Compound	Case	Theory	Remark	Energy of the passivation reaction with O₂ and H₂ molecules as atom reservoirs, Fermi level at the mid-gap of GaAs, exothermic < 0 [eV]	Passivation reaction energy (negative if exothermic) from H₂O, releasing 1/2 H₂, Fermi level at mid-gap of GaAs [eV]
a Ga dangling bond (backed by two As and one O) with added OH near the interface of Al2O3 on Ga-terminated GaAs(001)	0.7 Å into the GaAs from interface 1, the upper cation-terminated (001) face of GaAs against Al2O3	r²SCAN	one site in one model; the site was built around H, so may be tight; a lower structure may be missing; the passivant also bonds to other atoms; its depth differs with its charge; not checked against measurements	-4.06	-1.58